Calculated properties

TM predicts that a neutral germanium-on-bromine antisite defect (5-fold site) in monoclinic Ba4GeBr4 [C2/m] (27-atom supercell, referenced to the pure elements) (remark: doubtful: it includes the strain energy of another functional's geometry) has an energy of formation of 4.63 eV.